Calculated properties

BOC(CF3)(CHC(CF3)(O)) surface species on Rh(111)
functional: rev-vdW-DF2
longest C-F bond length in the adsorbate: 1.36 Å